Simulation summary

Within r2SCAN shifted to the HSE06 gap, TiSnO4 [I41md] is found to have a refractive index at long wavelengths of 2.17, an electronic permittivity of 4.73, a refractive index at 589 nm of 2.25, a birefringence at long wavelengths of 0.144, a birefringence at 589 nm of 0.152 and a Abbe number of 22. Within r2SCAN shifted to the HSE06 gap, proustite (Ag3AsS3) is found to have a refractive index at long wavelengths of 2.69, an electronic permittivity of 7.25, a refractive index at 589 nm of 2.96, a birefringence at long wavelengths of 0.186, a birefringence at 589 nm of 0.254 and an onset of direct absorption at 1 per μm of 2.57 eV. In experiments on Ag3AsS3 (R3c), the refractive index is 2.89 (proustite, mean of principal indices), the electronic permittivity is 7.45 (proustite, in the basal plane, 295 K) and the size of the birefringence is 0.295 (proustite, at 589 nm). Rb2ZrW3O12 [C2, monoclinic] was studied in r2SCAN shifted to the HSE06 gap, where its refractive index at long wavelengths equals 2.00, its electronic permittivity equals 4.00, its refractive index at 589 nm equals 2.06, its birefringence at long wavelengths equals 0.095, its birefringence at 589 nm equals 0.107 and its Abbe number equals 24. Within r2SCAN+U+rVV10 shifted to the HSE06 gap, MgInVCl6 [C2] is found to have a refractive index at long wavelengths of 1.97, an electronic permittivity of 3.88, a refractive index at 589 nm of 1.89, a birefringence at long wavelengths of 0.139, a birefringence at 589 nm of 0.392 and an onset of direct absorption at 1 per μm of 1.80 eV. Eu2Co3O8 [C2/m, monoclinic] was studied in r2SCAN+U shifted to the HSE06 gap, where its refractive index at long wavelengths equals 2.48, its electronic permittivity equals 6.15, its refractive index at 589 nm equals 2.99, its birefringence at long wavelengths equals 0.411, its birefringence at 589 nm equals 1.149 and its onset of direct absorption at 1 per μm equals 2.23 eV. Within r2SCAN shifted to the HSE06 gap, NaBi(SeO4)2 [C2/m] is found to have a refractive index at long wavelengths of 1.81, an electronic permittivity of 3.28, a refractive index at 589 nm of 1.85, a birefringence at long wavelengths of 0.045, a birefringence at 589 nm of 0.046 and a Abbe number of 30. Within r2SCAN+rVV10 shifted to the HSE06 gap, LuCl3 [C2/m] is found to have a refractive index at long wavelengths of 1.76, an electronic permittivity of 3.09, a refractive index at 589 nm of 1.79, a birefringence at long wavelengths of 0.027, a birefringence at 589 nm of 0.030 and a Abbe number of 42. Within r2SCAN+rVV10 shifted to the HSE06 gap, K4Tm3ScSe8 [R-3m] is found to have a refractive index at long wavelengths of 2.31, an electronic permittivity of 5.32, a refractive index at 589 nm of 2.46, a birefringence at long wavelengths of 0.132, a birefringence at 589 nm of 0.189 and an onset of direct absorption at 1 per μm of 3.02 eV. TlCoFe2Br8 [P1, triclinic] was studied in r2SCAN+U+rVV10 shifted to the HSE06 gap, where its refractive index at long wavelengths equals 2.06, its electronic permittivity equals 4.26, its refractive index at 589 nm equals 2.16, its birefringence at long wavelengths equals 0.071, its birefringence at 589 nm equals 0.041 and its onset of direct absorption at 1 per μm equals 1.83 eV. Cs2TeO4 [Pnma, orthorhombic] was studied in r2SCAN shifted to the HSE06 gap, where its refractive index at long wavelengths equals 1.67, its electronic permittivity equals 2.79, its refractive index at 589 nm equals 1.70, its birefringence at long wavelengths equals 0.021, its birefringence at 589 nm equals 0.023 and its Abbe number equals 39. C13H16N2O4 [P-1, triclinic] was studied in r2SCAN+rVV10 shifted to the HSE06 gap, where its refractive index at long wavelengths equals 1.81, its electronic permittivity equals 3.29, its refractive index at 589 nm equals 1.97, its birefringence at long wavelengths equals 0.583, its birefringence at 589 nm equals 0.869 and its onset of direct absorption at 1 per μm equals 2.68 eV. Within r2SCAN shifted to the HSE06 gap, CaAg3F6 [Cmmm, orthorhombic] is found to have a refractive index at long wavelengths of 2.03, an electronic permittivity of 4.10, a refractive index at 589 nm of 1.00, a birefringence at long wavelengths of 0.321, a birefringence at 589 nm of 1.022 and an onset of direct absorption at 1 per μm of 1.53 eV. RbCu2H3 [Cmcm] was studied in r2SCAN shifted to the HSE06 gap, where its refractive index at long wavelengths equals 2.10, its electronic permittivity equals 4.39, its refractive index at 589 nm equals 2.28, its birefringence at long wavelengths equals 0.442, its birefringence at 589 nm equals 0.629 and its Abbe number equals 6.2. LiCa2Mn2Si5O14(OH) [P-1, triclinic] was studied in r2SCAN+U shifted to the HSE06 gap, where its refractive index at long wavelengths equals 1.66, its electronic permittivity equals 2.76, its refractive index at 589 nm equals 1.68, its birefringence at long wavelengths equals 0.021, its birefringence at 589 nm equals 0.022 and its Abbe number equals 65. Experimentally, it has a refractive index of 1.666 (lithiomarsturite, at 589 nm, greatest principal value). V2O5 [P-1, triclinic] was studied in r2SCAN shifted to the HSE06 gap, where its refractive index at long wavelengths equals 2.22, its electronic permittivity equals 4.95, its refractive index at 589 nm equals 2.34, its birefringence at long wavelengths equals 0.414, its birefringence at 589 nm equals 0.493 and its Abbe number equals 13. Measurements on V2O5 (Pmmn) find a refractive index of 2.42 and an electronic permittivity of 4. HfHSeBr [R3m] was studied in r2SCAN+rVV10 shifted to the HSE06 gap, where its refractive index at long wavelengths equals 2.66, its electronic permittivity equals 7.05, its refractive index at 589 nm equals 2.86, its birefringence at long wavelengths equals 0.208, its birefringence at 589 nm equals 0.303 and its Abbe number equals 9.2. Within r2SCAN shifted to the HSE06 gap, Ag2Cd3(P2O7)2 [P-1, triclinic] is found to have a refractive index at long wavelengths of 1.75, an electronic permittivity of 3.07, a refractive index at 589 nm of 1.77, a birefringence at long wavelengths of 0.020, a birefringence at 589 nm of 0.022 and a Abbe number of 55. Within r2SCAN+rVV10 shifted to the HSE06 gap, NaInSn2F8 [P2/m, monoclinic] is found to have a refractive index at long wavelengths of 1.70, an electronic permittivity of 2.90, a refractive index at 589 nm of 1.74, a birefringence at long wavelengths of 0.064, a birefringence at 589 nm of 0.078 and a Abbe number of 24. ε-Lu2S3 was studied in r2SCAN shifted to the HSE06 gap, where its refractive index at long wavelengths equals 2.38, its electronic permittivity equals 5.66, its refractive index at 589 nm equals 2.49, its birefringence at long wavelengths equals 0.024, its birefringence at 589 nm equals 0.028 and its Abbe number equals 16. Within r2SCAN+rVV10 shifted to the HSE06 gap, K3SbS3 [P213] is found to have a refractive index at long wavelengths of 2.04, an electronic permittivity of 4.15, a refractive index at 589 nm of 2.14, a Abbe number of 13, an onset of direct absorption at 1 per μm of 3.65 eV and a calculated onset above band gap of 0.10 eV. monazite-type SrSeO4 was studied in r2SCAN shifted to the HSE06 gap, where its refractive index at long wavelengths equals 1.71, its electronic permittivity equals 2.93, its refractive index at 589 nm equals 1.73, its birefringence at long wavelengths equals 0.048, its birefringence at 589 nm equals 0.051 and its Abbe number equals 59. InGaCrF6 [C2, monoclinic] was studied in r2SCAN+U shifted to the HSE06 gap, where its refractive index at long wavelengths equals 1.58, its electronic permittivity equals 2.49, its refractive index at 589 nm equals 1.60, its birefringence at long wavelengths equals 0.013, its birefringence at 589 nm equals 0.015 and its Abbe number equals 30. Bi2MoO4(TeO3)2 [C2/c, monoclinic] was studied in r2SCAN+rVV10 shifted to the HSE06 gap, where its refractive index at long wavelengths equals 2.33, its electronic permittivity equals 5.43, its refractive index at 589 nm equals 2.43, its birefringence at long wavelengths equals 0.088, its birefringence at 589 nm equals 0.105 and its Abbe number equals 17. Within r2SCAN+rVV10 shifted to the HSE06 gap, C12H11NO2 [P-1, triclinic] is found to have a refractive index at long wavelengths of 1.82, an electronic permittivity of 3.33, a refractive index at 589 nm of 1.92, a birefringence at long wavelengths of 0.532, a birefringence at 589 nm of 0.689 and a Abbe number of 10. Within r2SCAN shifted to the HSE06 gap, TlCu(SO4)2 [P-3, trigonal] is found to have a refractive index at long wavelengths of 2.32, an electronic permittivity of 5.38, a refractive index at 589 nm of 1.43, a birefringence at long wavelengths of 0.097, a birefringence at 589 nm of 0.390 and an onset of direct absorption at 1 per μm of 1.35 eV. RbKAgAs [Ama2] was studied in r2SCAN+rVV10 shifted to the HSE06 gap, where its refractive index at long wavelengths equals 2.56, its electronic permittivity equals 6.54, its refractive index at 589 nm equals 3.17, its birefringence at long wavelengths equals 0.397, its birefringence at 589 nm equals 0.827 and its onset of direct absorption at 1 per μm equals 2.19 eV. MgS [P42/mnm, tetragonal] was studied in r2SCAN shifted to the HSE06 gap, where its refractive index at long wavelengths equals 1.93, its electronic permittivity equals 3.73, its refractive index at 589 nm equals 1.98, its birefringence at long wavelengths equals 0.001, its birefringence at 589 nm equals 0.002 and its Abbe number equals 25. Experimentally, MgS (B1, Fm-3m) has a refractive index of 2.271 (at 589 nm). Experimentally, MgS (rock-salt, Fm-3m) has an electronic permittivity of 5.11. Within r2SCAN+rVV10 shifted to the HSE06 gap, K4CdCl6 [R-3c, rhombohedral] is found to have a refractive index at long wavelengths of 1.64, an electronic permittivity of 2.69, a refractive index at 589 nm of 1.66, a birefringence at long wavelengths of 0.004, a birefringence at 589 nm of 0.004 and a Abbe number of 45. Experimentally, it has a refractive index of 1.5907 (at 589 nm, along c, 298 K) and a size of the birefringence of 0.0001. Within r2SCAN+rVV10 shifted to the HSE06 gap, C10H24Br6Ga2P2 [P-1, triclinic] is found to have a refractive index at long wavelengths of 1.75, an electronic permittivity of 3.05, a refractive index at 589 nm of 1.78, a birefringence at long wavelengths of 0.051, a birefringence at 589 nm of 0.054 and a Abbe number of 36. Li3PmSc2S6 [C2/m, monoclinic] was studied in r2SCAN shifted to the HSE06 gap, where its refractive index at long wavelengths equals 2.42, its electronic permittivity equals 5.84, its refractive index at 589 nm equals 2.57, its birefringence at long wavelengths equals 0.131, its birefringence at 589 nm equals 0.172 and its Abbe number equals 12. Within r2SCAN+rVV10 shifted to the HSE06 gap, KCoUSe3 [Cmcm, orthorhombic] is found to have a refractive index at long wavelengths of 2.63, an electronic permittivity of 6.91, a refractive index at 589 nm of 3.23, a birefringence at long wavelengths of 0.550, a birefringence at 589 nm of 1.522 and an onset of direct absorption at 1 per μm of 1.83 eV. Within r2SCAN+rVV10 shifted to the HSE06 gap, C12H7CuN6O2 [P21, monoclinic] is found to have a refractive index at long wavelengths of 1.92, an electronic permittivity of 3.68, a refractive index at 589 nm of 2.22, a birefringence at long wavelengths of 0.077, a birefringence at 589 nm of 0.368 and an onset of direct absorption at 1 per μm of 2.47 eV.